Simulation summary

We ran optB88-vdW//rev-vdW-DF2 on CH3CH2OH* → CH3CHOH* + H* on Ir(111) (remark: not checked against measurements) and found that its reaction energy with each species adsorbed separately is -0.18 eV.
We ran RPBE//rev-vdW-DF2 on splitting of chemisorbed HCl into chlorine and hydrogen adatoms on Ru(0001) pre-covered by chlorine at 7.9 atoms/nm² (lateral cell area: 1.02 nm²) (remark: not checked against measurements) and found that its reaction energy with each species adsorbed separately is 0.37 eV.
When the reaction O-H* + Ti(NMe2)4 → O-Ti(NMe2)3* + HNMe2 (Ti(NMe2)4 = tetrakis(dimethylamido)titanium) at a full inhibitor layer of bis(dimethylamino)dimethylsilane (bound by SiMe2(NMe2)2 + H* → SiC4H12N* + C2H7N; 2.0 per nm²), less one molecule per cell, on a-TiO2 (4.1 OH/nm²) (slab cell with a surface area of 1.46 nm²) is calculated with optB88-vdW//r²SCAN+rVV10 (remark: not checked against measurements; one patch of a glass that a learned potential made), the ΔE_rxn (separated reactants → adsorbed products) is -1.93 eV and the E(separated products) − E(separated reactants) is -1.28 eV.
We ran r²SCAN+rVV10//rev-vdW-DF2 on the transfer of one iodine atom from adsorbed Al(acac)I2 to the Al/Co-terminated CoAl(110) surface to form adsorbed Al(acac)I (acac: acetylacetonate) (remark: this method puts whole depositions too far uphill; an adsorbate has partly split; a pose with a barely broken bond is lower; the slab's lower magnetic state isn't used) and found that its reaction energy with each species adsorbed separately is 0.07 eV.
We ran r²SCAN+rVV10//rev-vdW-DF2 on SiH2F2(ads) → SiH2F(ads) + F(ads) on Ni-terminated δ-Ni2Si(100) (axes b < a < c) (remark: not checked against measurements) and found that its reaction energy with each species adsorbed separately is 0.41 eV.
When H* + TiBr4* → HBr* + TiBr3* on Si-terminated C54-structured TiSi2(111) is calculated with r²SCAN+rVV10//rev-vdW-DF2 (remark: this method puts whole depositions too far uphill), the reaction energy with each species adsorbed separately is 1.09 eV.
We ran RPBE//rev-vdW-DF2 on surface decomposition of AlCl2F* to AlClF* + Cl* on the Al termination of Al3Ti(110) (remark: this method puts whole depositions too far uphill) and found that its reaction energy with each species adsorbed separately is 0.21 eV.
When the reaction O-H* + HfCl4 → O-HfCl3* + HCl at a full inhibitor layer of bis(dimethylamino)dimethylsilane (bound by SiMe2(NMe2)2 + H* → SiC4H12N* + C2H7N; 1.7 per nm²), less one molecule per cell, on a-HfO2 (6.7 OH/nm²) (slab cell with a surface area of 1.19 nm²) is calculated with r²SCAN+rVV10 (remark: not checked against measurements; one patch of a glass that a learned potential made), the E(separated products) − E(separated reactants) is -1.19 eV.
When the reaction PF* → F* + P* on Mo/N-terminated β-Mo2N(001) is calculated with rev-vdW-DF2 (remark: not checked against measurements), the reaction energy with each species adsorbed separately is -1.17 eV.
When the reaction N-H* + SiMe3(NMe2) → N-SiMe3* + HNMe2 (SiMe3(NMe2) = (dimethylamino)trimethylsilane) on AlN(0001) with every outermost Al atom capped, 75% by NH2 and 25% by NH3 (slab cell with a surface area of 1.00 nm²) is calculated with rev-vdW-DF2//r²SCAN+rVV10 (remark: not checked against measurements; the polar slab has an unscreened field), the ΔE_rxn (separated reactants → adsorbed products) is 0.28 eV, the E(separated products) − E(separated reactants) is 0.71 eV and the E_des of the gaseous product is 0.42 eV.
We ran RPBE//rev-vdW-DF2 on the reaction Al(C2H5)(Cp)* → Al(C2H5)* + (Cp)* on Al-terminated Al3Ta(110) (remark: this method puts whole depositions too far uphill) and found that its reaction energy with each species adsorbed separately is -0.12 eV.
We ran optB88-vdW//rev-vdW-DF2 on the reaction NH* → H* + N* on Hf/N-terminated HfN(100) (remark: not checked against measurements; the program warned about an electronic state) and found that its reaction energy with each species adsorbed separately is 0.86 eV.
We ran r²SCAN+rVV10//rev-vdW-DF2 on the reaction Al(N(CH3)2)(CH3)* → Al(N(CH3)2)* + CH3* on Mo(110) (remark: this method puts whole depositions too far uphill) and found that its reaction energy with each species adsorbed separately is -0.22 eV.
When the reaction SiClOCH(CH2N(CH3)2)(CH3)* → SiOCH(CH2N(CH3)2)(CH3)* + Cl* on Ni/Si-terminated NiSi(111) is calculated with r²SCAN+rVV10//rev-vdW-DF2 (remark: not checked against measurements), the reaction energy with each species adsorbed separately is -0.92 eV.
We ran r²SCAN+rVV10//rev-vdW-DF2 on the reaction MoCl5* + SiH3* → MoCl4* + SiH3Cl* on Si-terminated hexagonal MoSi2(10-11) (remark: this method puts whole depositions too far uphill; the surface itself rearranges) and found that its reaction energy with each species adsorbed separately is 0.74 eV.
When the reaction OH* + MeSO3H → O3SMe* + H2O (surface group's replacement) on hydroxylated MgO(111) bearing 13.1 bridging OH groups per nm² (lateral cell area of 0.91 nm²) is calculated with ωB97M-V//r²SCAN+rVV10 (remark: not checked against measurements), the E(separated products) − E(separated reactants) is -1.25 eV, the E_rxn with the gaseous product still adsorbed, relative to the separated reactants is -1.78 eV and the desorption energy of the gas-phase product is 0.53 eV.